Computed values

Within hybrid DFT (HSE06), an O vacancy in the near-interface region of SiO2 on strained Si0.5Ge0.5(001) (matched to Si) (0.1 Å into the amorphous SiO2 from interface 1, total charge +1, reaction: among the atoms of Si-H-Si, a step that breaks Si-H and forms Si-Si and O-H) (remark: one path at one site in one model; not checked against measurements) is found to have a total-energy change from initial to final state of 0.75 eV.